Simulation summary

DFT (LDA) gives MnPbSeTe [Pmn21] (remark: not the ground state) a formation energy of -0.1 eV/atom.
optB88-vdW gives La3SbBiAs [C2/c] a mean density of states in a window of roughly ±0.4 eV centred on E_F of 0.188 states/eV per atom.
MACE-MPA-0 (machine-learned potential) predicts that Nb4CN3 [P2/m] has a formation energy of -0.9 eV/atom.
hybrid DFT (HSE06) predicts that Pt2AgZn [P4/mmm] (at 6 GPa) has a mean density of states in a window of roughly ±0.2 eV centred on E_F of 0.250 states/eV per atom.
N12 predicts that Tl2SiCl6 [Fm-3m] has a formation energy of -1.1 eV/atom.
DFT-PBEsol predicts that W2Pt2TiHf [Imm2] has a formation energy of -0.3 eV/atom.
GLLB-SC gives SnCdLi2Br6 [R3] ((10-10) biaxial strain, ε = -1.5%) a computed lowest direct bandgap of 3.912 eV.
DFT-PBEsol predicts that NiTaSi [P-62m] (cell parameters taken from ZrNiSi) has a mean density of states in a window of roughly ±0.2 eV centred on E_F of 0.843 states/eV per atom.
PET-MAD-S 1.6 (machine-learned potential) predicts that AlGa3NP3 [Pmm2] has an average volume per atom of 18 Å^3/atom.
DFT-PBEsol predicts that Pb2MgS3 [Immm] has a computed lowest direct bandgap of 1.226 eV.
r2SCAN+SOC gives Au2InSb [R-3m] ([1-100] axis strained uniaxially by +2.4%) a mean density of states in a window of roughly ±0.2 eV centred on E_F of 0.441 states/eV per atom, an average Fermi velocity of 10.52 10⁵ m/s and a uniaxial normal stress (compression negative) of -0.118 GPa.
DFT (r2SCAN) predicts that CoAl3Ca4O10 [C2] has an average volume per atom of 11 Å^3/atom.
SevenNet-0 (machine-learned potential) gives ScHfO [P4/nmm] a Voigt–Reuss–Hill shear modulus of 33.01 GPa, an aggregate Young's modulus Y (VRH) of 92.65 GPa, a C11 of 170.6 GPa, a C12 of 140.3 GPa, a C13 of 157.3 GPa and a C33 of 221.6 GPa.
hybrid DFT (HSE06) predicts that OsV2 [P-3m1] has a B_0 of 297 GPa.
DFT-PBEsol predicts that Na3AgLi2Sb2 [P3m1] (remark: doubtful: the gap is so narrow that the bands may be crossed or inverted) has a computed bandgap of 0.0 eV.
DFT (LDA) gives iron digermanide [I4/mcm] (uniaxially strained by -2.4% along [001], zero transverse strain) a mean density of states in a window of roughly ±0.2 eV centred on E_F of 0.514 states/eV per atom, a spin polarisation in the vicinity of the Fermi level of -27.11 %, a highest spin magnetic moment among all atomic sites of 1.146 Bohr magnetons, a ΔE vs. the undeformed cell of 7.944 meV/atom and a uniaxial normal stress (compression negative) of -8.312 GPa. Experimentally, unstrained FeGe2 (I4/mcm) has an ordered moment of 1 μB (for Fe, 4.2 K, approximate).